Relaxed structures from a DFT study of the reaction CH3* + H* → CH4(g) (recombinative desorption) at two neighbouring top atoms (In-CH3 and In-H) on otherwise H-covered InN(0001)

They can include metastable forms and reference structures, such as a clean host or a free molecule. Learned potentials proposed many of the starting structures, and made any amorphous part.

A slab (B3F9H16In48N48), relaxed in r2SCAN+rVV10 with the first 45 atoms held:
124
Lattice="12.2549 0 0 -6.1275 10.6131 0 0 0 27.5" pbc="T T F"
F 3.507 1.156 6
F 9.5 2.459 6
F -0.753 3.46 6
F -2.62 4.693 6
F 3.373 5.997 6
F 5.375 6.998 6
F 3.507 8.231 6
F -2.754 9.535 6
F -0.753 10.536 6
B 4.085 0 6.457
B -2.042 3.538 6.457
B 4.085 7.075 6.457
H 10.213 0 6.987
H 1.021 1.769 6.987
H 7.149 1.769 6.987
H 4.085 3.538 6.987
H 1.021 5.307 6.987
H 7.149 5.307 6.987
H -2.043 7.075 6.987
H -5.106 8.844 6.987
H 1.021 8.844 6.987
N 4.085 0 7.997
N 10.213 0 7.997
N 1.021 1.769 7.997
N 7.149 1.769 7.997
N -2.042 3.538 7.997
N 4.085 3.538 7.997
N 1.021 5.307 7.997
N 7.149 5.307 7.997
N -2.043 7.075 7.997
N 4.085 7.075 7.997
N -5.106 8.844 7.997
N 1.021 8.844 7.997
In 2.042 0 8.685
In 8.17 0 8.685
In -1.021 1.769 8.685
In 5.106 1.769 8.685
In 2.042 3.538 8.685
In 8.17 3.538 8.685
In -1.021 5.307 8.685
In 5.106 5.307 8.685
In -4.085 7.075 8.685
In 2.042 7.075 8.685
In -1.021 8.844 8.685
In 5.106 8.844 8.685
N 2.045 3.537 10.84
N 8.17 3.538 10.848
N -1.026 5.312 10.847
N -4.083 7.075 10.826
N 2.039 7.082 10.848
N -1.018 8.837 10.847
N 5.107 8.848 10.848
N 2.042 10.612 10.826
N -1.021 1.767 10.852
N 5.109 1.775 10.856
N 5.108 5.303 10.859
N -4.091 10.611 10.851
In 1.019 1.766 11.546
In 7.159 1.766 11.54
In 1.015 5.314 11.529
In 7.158 5.309 11.541
In 4.081 7.081 11.549
In 7.148 8.835 11.542
In 1.02 8.851 11.55
In -2.042 10.607 11.54
In 4.08 10.612 11.543
In -2.041 3.541 11.556
In 4.085 3.537 11.56
In -2.046 7.078 11.55
N 1.019 1.766 13.717
N 7.173 1.756 13.695
N 4.079 3.534 13.749
N 1.01 5.319 13.683
N 7.171 5.317 13.697
N -2.057 7.08 13.704
N 4.078 7.086 13.749
N 7.152 8.821 13.694
N 1.023 8.862 13.703
N -2.043 10.599 13.734
N 4.07 10.608 13.696
N -2.041 3.541 13.753
In 11.227 1.736 14.386
In 5.145 1.754 14.351
In 8.141 3.536 14.401
In 2.004 3.559 14.379
In -1.014 5.342 14.399
In 5.144 5.312 14.351
In 2.002 7.084 14.391
In -1.004 8.813 14.406
In 5.127 8.88 14.394
In -4.108 10.588 14.376
In -4.08 7.076 14.461
In 2.047 10.609 14.461
N 8.178 -0.001 16.591
N 11.238 1.73 16.597
N 5.164 1.763 16.574
N 8.143 3.539 16.579
N 2.004 3.583 16.58
N 5.147 5.304 16.579
N -1.003 5.354 16.579
N 1.993 7.088 16.57
N 8.169 7.064 16.592
N -0.999 8.813 16.583
N 5.124 8.873 16.571
N -4.119 10.575 16.581
In -2.032 3.555 16.927
In 4.063 7.094 16.903
In 4.076 3.524 16.972
In -2.043 10.595 16.971
In 1.041 1.767 17.213
In 7.208 1.75 17.426
In 1.002 5.346 17.434
In 7.191 5.32 17.429
In -2.068 7.087 17.42
In 7.142 8.792 17.424
In 1.028 8.875 17.421
In 4.06 10.59 17.428
H 7.122 1.808 19.158
H 1.051 5.349 19.167
H 7.089 5.26 19.16
H -2.029 7.072 19.155
H 1.024 8.825 19.154
H 7.11 8.823 19.158
H 4.103 10.584 19.162
